DFT results

1. hexagonal La2Cu3Si (space group #194), (10-10) slab, 14.3 Å film: DFT-PBEsol γ_surf 1.10 J/m2